First-principles data

According to HSE06 hybrid DFT, an As dangling bond (backed by two Ga and one As) with Se in place of the As near the interface of Al2O3 on As-terminated GaAs(001) (1.2 Å from interface 2 on the GaAs side, bottom As-terminated GaAs(001) surface in contact with Al<sub>2</sub>O<sub>3</sub>) (remark: one site in one model; shallow levels aren't counted) has a stable charge state at the VBM of GaAs of 0.00 e and a favored charge state under n-type-limit conditions, E<sub>F</sub> = E<sub>C</sub> of GaAs of -2 e.

At the HSE06 hybrid DFT level, V_As near the HfO<sub>2</sub>/GaAs(110) interface (site 7.1 Å inside GaAs from interface 1, where the upper (110) face of GaAs meets HfO<sub>2</sub>, with 4 Ga nearest neighbours) (remark: one site in one model; shallow levels aren't counted; the defect moves or rebonds away from this site) shows a stable charge state at the VBM of GaAs of 1 e and a favored charge state under n-type-limit conditions, E<sub>F</sub> = E<sub>C</sub> of GaAs of -3 e.